* monoclinic hafnium dioxide in P2_1/c, defect pair of carbon substituting for oxygen and lutetium substituting for hafnium (C_O–Lu_Hf), charge +2, spin 1/2, on the O site with 3 Hf at a mean 2.08 Å, about C1 symmetry, nucleus: O with 1 C at 1.41 Å and 3 Hf at 2.22 to 2.53 Å, 1.41 Å from the atom with the most spin: r2SCAN on HSE06 geometries (remark: in a test radical the isotropic part was over 25% off the all-electron value) ¹⁷O isotropic hyperfine coupling constant -18.1 MHz, A_dip(¹⁷O) (A∥ = A_iso + 2A_dip) -13.6 MHz